First-principles data

With DFT-r2SCAN, we obtain for an In atom (bonded to 5 O and 1 H; to 5 O without the defect; 2.21 Å from the defect) at interstitial H (charge -1; as H on metal; nearest metals Zn at 1.7 Å, In at 2.2 Å, In at 2.2 Å, Ga at 2.9 Å and In at 3.3 Å) in low-density a-InGaZnO4 model with ρ = 4.75 g·cm⁻³ (remark: not checked against measurements; a learned potential made the glass; usually not the lowest form at this charge; includes a lasting rearrangement of the glass; without the cell's charged background, about 0.2 eV higher per unit of positive charge; with the core hole its sign may differ) an initial-state In 1s core-level shift (CLS) from the mean In binding energy in the defect-free film of 0.17 eV and an initial-state indium 1s core-electron binding energy minus that of the same atom without the defect of 0.03 eV.